{"compound": "tetragonal LaVS₄", "space_group": "No. 88", "method": "DFT (PBEsol)", "single-crystal elastic constant C33 [GPa]": 91.16, "single-crystal elastic constant C44 [GPa]": 18.29, "isotropic Poisson ratio (VRH)": 0.402, "longitudinal wave speed c_L in a polycrystal [km/s]": 4.710, "polycrystalline transverse sound velocity [km/s]": 1.905, "Debye temperature Θ_D from the average sound velocity [K]": 226.4}
{"compound": "trigonal IrSeF", "space_group": "No. 156", "system": "on the lattice of IrSF", "method": "SCAN+rVV10", "computed lowest direct bandgap [eV]": 2.169}
{"compound": "RuO4", "space_group": "I-42m", "method": "GLLB-SC", "computed band gap E_g [eV]": 4.25}
{"compound": "orthorhombic W₂VSnS₈", "space_group": "No. 44", "system": "-0.75% biaxial strain in the (010) plane", "method": "r2SCAN+rVV10", "total magnetic moment per atom [μB per atom]": 0.11}
{"compound": "TiMnRh2", "space_group": "P4/mmm", "method": "WC", "remark": "not the ground state", "density of states N(E) averaged over approximately E_F ± 0.2 eV [states/eV per atom]": 0.820, "mean magnitude of the group velocity on the Fermi surface [10⁵ m/s]": 3.419, "DOS spin polarization near E_F [%]": 5.49, "maximum spin magnetic moment on a single atom [μB]": 3.291, "magnetocrystalline anisotropy energy (positive for an easy axis) [meV per atom]": 0.007, "magneto-crystalline anisotropy energy (MAE) per volume (positive values favour an easy axis) [MJ/m³]": 0.085}
{"compound": "Cu5Rh7", "space_group": "P3m1", "method": "BLYP", "density of states N(E) averaged over approximately E_F ± 0.4 eV [states/eV per atom]": 1.188}
{"compound": "trigonal SrH₂S₂", "space_group": "No. 164", "method": "AFQMC", "cohesive energy per atom [eV per atom]": 3.562}
{"compound": "tetragonal Y₂Hg₂In", "space_group": "No. 127", "system": "-4.5% biaxial strain in the (100) plane, other dimensions held", "method": "r2SCAN meta-GGA", "density of states N(E) averaged over approximately E_F ± 0.2 eV [states/eV per atom]": 0.575, "ΔE vs. the undeformed cell [meV per atom]": 58.60, "average of the two in-plane principal stresses (tension taken as positive) [GPa]": -9.163}
{"compound": "Pd3CuSn2Sb6", "space_group": "R-3", "method": "AM05", "density of states N(E) averaged over approximately E_F ± 0.4 eV [states/eV per atom]": 0.491}
{"compound": "Kr", "space_group": "Fm-3m", "observed": "Kr (solid, Fm-3m): electron mass 0.5 m_e (from Wannier series of methyl iodide impurity, impurity absorption spectra)", "method": "MS1", "electron effective mass m* [m_0]": 0.54}
{"compound": "rhombohedral SnGeO₃", "space_group": "No. 148", "system": "+2% uniaxial strain along [11-20]", "method": "rev-vdW-DF2", "volume [A^3/atom]": 15.2}
{"compound": "IrPt5", "space_group": "C2/m", "method": "HSE06 hybrid DFT", "volume [A^3/atom]": 15.0}